At the r²SCAN level, GaIn4Mg4 in Cm, no. 8 (remark: doubtful: the cell and its end members may not have kept one structure) shows an energy of mixing ΔE_mix (reference states: Mg8Ga and In8Ga, both in space group I4/mmm) of -78.02 meV per atom.